Calculated properties

We ran r²SCAN on InP in F-43m (in tension along [110], other stresses relaxed) and found that its shortest In–P bond length at peak stress among bonds present in the unstrained crystal is 2.54 Å and its maximum In–P bond length at peak stress (bonds as defined in the unstrained crystal) is 2.79 Å.